DFT results

formula; symmetry; theory; result
Sr5Se7; P-1; r2SCAN+rVV10; "average Bader volume per Sr atom 20.2 Å^3; average Bader volume per Se atom 39.4 Å^3"
Ir1 Mg1 Pt1 Zr1; No. 216; r²SCAN; "average Bader volume per Mg atom 5.2 Å^3; average Bader volume per Zr atom 12.2 Å^3; average Bader volume per Ir atom 25.3 Å^3; average Bader volume per Pt atom 24.5 Å^3"
Ba2CrH6; Fm-3m; r²SCAN; "unscreened plasma energy of the conduction electrons 2.31 eV; ħω of the lowest plasmon 1.35 eV; energy width of the transparent range above the plasmon 0.00 eV; fraction of incident sunlight absorbed by an opaque specimen 77 %; fraction of daylight transmitted by a 10-nm-thick film 89 %; average interband ε₂ between 800 and 2500 nm 4.7"
Ge2 Rh3 Y1; No. 74; r²SCAN; "ε″ (interband, 0.5 eV) 48; ε″ (interband, 0.75 eV) 51; ε″ (interband, 1 eV) 40; ε″ (interband, 1.25 eV) 34; ε″ (interband, 1.5 eV) 30; ε″ (interband, 2 eV) 20"